Computed values

compound	space group	functional	theoretical minimum direct energy gap [eV]	mass per unit volume [g/cm³]	ΔE vs. competing phases [meV atom⁻¹]
pyrochlore Sn2Bi2O7	Fd-3m	r2SCANh	4.19	8.58	27